[ωB97M-V//ωB97X-D3(BJ)] gas-phase dissociative electron attachment e⁻ + Si(CH2tBu)Cl3 → SiCl3 + CH2tBu⁻ (remark: not checked against measurements): 0 K thermochemical limit for the reaction = 3.82 eV
[RPA@PBEsol//r2SCAN+rVV10] SiMe3Cl adsorbed on bare α-quartz SiO2(0001), closed by siloxane bridges, coverage 0.70 per nm², intact (remark: not checked against measurements): E_ads (negative for stable adsorption) = -0.24 eV
[rev-vdW-DF2 on r2SCAN+rVV10 geometries] isolated Sb atom on a suspended pristine GaSe monolayer (remark: the same calculation in r2SCAN+rVV10 missed its lab check): adsorption energy at the most stable site, relative to the isolated atom (positive = bound) = 0.25 eV, energy at the penetration transition state, referenced to the free atom = 0.54 eV
[r2SCAN ΔSCF] amorphous In-Ga-Zn oxide (In:Ga:Zn = 5:1:3), Zn atom (neighbours O at 1.97, 2.04, 2.06 and 2.25 Å; H at 1.66 Å; nearest metal Zn at 2.98 Å; 1.66 Å from the defect) at interstitial H (charge -1; as H on metal; nearest metals Zn at 1.7 Å, Ga at 1.7 Å, Zn at 2.8 Å, Zn at 2.9 Å and Ga at 3.1 Å) (remark: not checked against measurements; a learned potential made the glass; usually not the lowest form at this charge; includes a lasting rearrangement of the glass; without the cell's charged background, about 0.2 eV higher per unit of positive charge): core-electron binding energy shift ΔCEBE of Zn 2p from the Zn mean in the defect-free film = -0.16 eV
[r2SCAN+rVV10//rev-vdW-DF2] AlH(CH₃)₂F adsorbate on Al-terminated RuAl(100) bearing 13.0 F atoms nm⁻², 1.07 nm² cell (remark: the same calculation in rev-vdW-DF2 missed its lab check on clean surfaces; the surface itself rearranges; the layer rearranges into a higher form than its reference, and a lower one may exist; it binds differently on the clean surface): change in E_ads with respect to the pristine surface (positive = less strongly bound) = 2.02 eV
[PBEsol on HSE06 geometries] bixbyite diindium trioxide, substitutional Mg on the In site (Mg_In), charge 0, spin 1/2, on the In site with 6 O at a mean 2.19 Å, about C2 symmetry, nucleus: O with 1 Mg at 2.09 Å and 3 In at 2.22 to 2.49 Å, with the most spin, mean of 2 alike (remark: a lower, rearranged state exists): isotropic ¹⁷O HFCC = -32.9 MHz, uniaxial hyperfine constant b of the oxygen-17 nucleus (A∥ = a + 2b) = -61.3 MHz, ¹⁷O quadrupolar coupling constant CQ = -5.96 MHz, site spin magnetisation (Voronoi-cell integration) = 0.407 electrons
[r2SCAN with semicore states] amorphous InGaZnO₄, O atom (bonded to 2 In, 1 Ga and 1 Zn at 1.86 to 2.29 Å), defect-free, quenched sample 1 (remark: such values missed their lab check; a learned potential made the glass): ¹⁷O QCC (C_Q) = -2.15 MHz
[ωB97M-V/SMD//B3LYP-D4 with no outer waters] aqueous conversion of [MgCl(OH)(H2O)4] (octahedral, singlet) to [MgCl(OH)(H2O)2] (tetrahedral, singlet), balanced by liquid water (remark: not checked against measurements): standard Gibbs energy change at 25 °C = 4.9 kJ mol⁻¹
[r2SCAN+rVV10] Pca2_1 HfO₂ (101) slab in vacuum (12 cation layers), polar axis c, bare (remark: not checked against measurements; it may have no barrier to the lower form; only metastable): ⟨M–O⟩ bond length of 2-coordinated O at the negative polar (P⁻) termination = 1.98 Å, average partial charge (Bader) of O with cation coordination number 2 at the negative polar surface = -1.24 e, ⟨M–O⟩ bond length of 3-coordinated O at the negative polar (P⁻) termination = 2.12 Å, average partial charge (Bader) of O with cation coordination number 3 at the negative polar surface = -1.30 e
[optB88-vdW//rev-vdW-DF2] the reaction Al(CH3CH(CH2)CH3)2(Cp)* → Al(CH3CH(CH2)CH3)2* + (Cp)* on Al/Ir-terminated IrAl(110) (remark: this method puts whole depositions too far uphill): reaction energy at infinite separation of the adsorbed species = -0.19 eV
[rev-vdW-DF2 on r2SCAN+rVV10 geometries] single Hf atom on freestanding pristine monolayer MoSe₂ in the 1H phase (remark: the same calculation in r2SCAN+rVV10 missed its lab check; a lower state that displaces an atom of the sheet isn't counted): adsorption energy at the most stable site, relative to the isolated atom (positive = bound) = 3.31 eV
[harmonic transition-state theory on optB88-vdW//rev-vdW-DF2] the reaction Mo(NH)(OH)* → Mo(NH)* + OH* on Mo/N-terminated β-Mo2N(001) (remark: the same calculation in rev-vdW-DF2 missed its lab check on barriers; the program warned about an electronic state): log10 k_fwd (s⁻¹) at 200 °C = -2.3, log10 k_fwd (s⁻¹) at 300 °C = 0.4, log10 k_fwd (s⁻¹) at 400 °C = 2.3, log10 of the reverse reaction rate per site in s⁻¹ at unit coverages and 300 °C = 11.6
[r2SCAN] wurtzite-structure ZnO, (0001) film at -2% biaxial strain, single domain (remark: not checked against measurements): piezoelectric tensor component e33 = 1.04 C m⁻², piezoelectric tensor component e31 = -0.79 C m⁻², piezoelectric tensor component e15 = -0.59 C m⁻², effective thin-film piezoelectric coefficient e31,f = -1.28 C m⁻²
[detailed balance with unit sticking on rev-vdW-DF2] RuO₂* on Ru(0001) (remark: this method missed its lab check on binding energies): base-10 logarithm of the desorption rate constant in s⁻¹ at 200 °C = -34.9, base-10 logarithm of the desorption rate constant in s⁻¹ at 300 °C = -25.7, base-10 logarithm of the desorption rate constant in s⁻¹ at 400 °C = -19.3
[PBEsol ΔSCF on r2SCAN geometries] anatase (titanium(IV) oxide), H interstitial (Hᵢ), charge +1, atom: O with 1 H at 0.98 Å and 3 Ti at 2.09 to 2.18 Å, 1.0 Å from the defect (remark: such values missed their lab check; r2SCAN's shift here is over 25% off that measured for like bonds): O 1s core-level shift relative to the perfect crystal = 1.68 eV
[BEEF-vdW on rescaled rev-vdW-DF2 geometries] nitrogen incorporated at one Si lattice site 2.5 Å beneath the Si-terminated (112) surface of MoSi₂ (tetragonal) (remark: the same calculation in rev-vdW-DF2 missed its lab check on pure metals; metastable, as a structure with a displaced host atom lies lower): substitution energy E_sub with NH₃ gas minus 3/2 H₂ as the N reservoir and solid Si as the Si reservoir = 2.93 eV, E_segr from a like site at 4.4 Å depth to this site (negative if exothermic) = -1.18 eV
[HSE06 (relaxed in HSE06)] O interstitial in amorphous In-Zn-O (In:Zn = 5:1), at a site where it rests at charge 0 as a peroxide ion, with O bonded to Zn at 1.95 Å, In at 2.36 Å, and O bonded to Zn at 2.12 Å, In at 2.15 Å (remark: a learned potential made the glass; not checked against measurements, and a related check on crystals missed; one site in one model): (0/-1) acceptor level below the conduction band = -0.15 eV, (-1/-2) double acceptor level below the conduction band = 0.82 eV, (0/-2) transition level above the valence band = 1.65 eV, (0/-1) acceptor level above the valence band = 2.13 eV, (-1/-2) double acceptor level above the valence band = 1.16 eV
[r2SCAN+rVV10//rev-vdW-DF2] N(CH₃)₃(a) → CH₃N(CH₂)CH₃(a) + H(a) on Al₃Sc(111)-Al/Sc (remark: not checked against measurements): reaction energy at infinite separation of the adsorbed species = -0.04 eV
[rev-vdW-DF2//r2SCAN+rVV10] bare W(110), full inhibitor layer of 1-hexyne (bound by BuCCH → C6H9* + ½ H2), 1.48 nm² cell, 5.4 molecules per nm² (remark: r2SCAN+rVV10 missed its lab check on layers' densities and losses; the full layer's count is a toss-up): mean ΔE_rxn per molecule = -3.57 eV, reaction energy for re-adsorption of the most weakly bound molecule = -2.49 eV
[HSE06-D3//r2SCAN+rVV10] SnCl2 adsorbed on hydroxylated α-Al2O3(0001), with 15.3 bridging OH per nm², coverage 0.73 per nm², intact (remark: not checked against measurements): E_ads (negative for stable adsorption) = -2.10 eV
[transition-state theory on rev-vdW-DF2//r2SCAN+rVV10] Cu₂O(100) with 5.6 bridging OH/nm² (model of native copper oxide), reaction C2H3O2* + H2O → AcOH + OH* at a full inhibitor layer of acetic acid (bound by AcOH + OH* → C2H3O2* + H2O; 5.6 per nm²), 1.43 nm² cell, gas at 10 Pa (remark: r2SCAN+rVV10 missed its lab check on layers' densities and losses; the reference surface relaxed to a lower form; the top comes before the co-reactant splits): Arrhenius activation energy at 250 °C, relative to the adsorbed state = 0.80 eV, log10 of the rate constant from the adsorbed state in s⁻¹ at 250 °C = 4.6, log10 of the reverse rate constant in s⁻¹ at 250 °C = 2.9, log10 of the reaction probability per impingement at T = 250 °C = -9.8
[PBEsol ΔSCF on r2SCAN+rVV10 geometries] adsorbate-free β-Si₃N₄(0001), surface Si atom (bonded to 3 N, and to F of the adsorbate; 0.2 Å below the adsorbate-free surface's top heavy atom) beside reacted HF (split into F (on Si) and H (on N)), coverage 0.67 per nm² (remark: its lab check passed, but had no case like this; the surface is metastable, as it has a lower form; other products may be lower): Si 2p3/2 XPS binding energy referred to the vacuum level of the surface before adsorption and calibrated to a single measured peak = 107.67 eV, Si 2p3/2 CLS relative to the substrate component = 0.94 eV
[ωB97M-V//ωB97X-D3(BJ)] electron-impact fragmentation of P₂H₄ gas into the cation PH₂PH⁺ and the atomic anion H⁻, parent molecule: diphosphane (remark: not checked against measurements): 0 K thermochemical limit for the reaction = 10.48 eV
[HSE06 on r2SCAN+rVV10 geometries] P-doped 2H-WSe₂ (P63/mmc, 6.25% of Se sites substituted, 2.0×10²¹ cm⁻³), bulk layered crystal, periodic array of neutral dopants, at the undoped r2SCAN+rVV10 lattice, no spin-orbit coupling (remark: not checked against measurements): number of mobile holes per impurity atom = 1, calculated energy gap of the pure host crystal = 1.496 eV